Calculated properties

r²SCAN run on Sc₂Fe₃Al (P6₃/mmc) (remark: doubtful) finished: volume = 15.3 Å³/atom
GGA-PBEsol run on SrLaCa₂Au₄Ga₄ (C2/m) finished: volume = 22.0 Å³/atom
rSCAN run on Fe₁₄CoNi (I4/mmm) finished: volume = 11.5 Å³/atom
GGA-PBEsol run on YTaN₂O (Ima2) finished: volume = 12.2 Å³/atom
r²SCAN run on HfMoN2 (P-6m2) finished: volume = 10.9 Å³/atom
GGA-PBEsol run on Ta₂W₄Mo (Cm) finished: volume = 16.1 Å³/atom
r2SCAN+SOC run on FrAgSnCl₄F₂ (C2) finished: volume = 29.3 Å³/atom
r²SCAN run on La₃Pt₄Zn₂Cd₂ (Imm2) finished: volume = 21.9 Å³/atom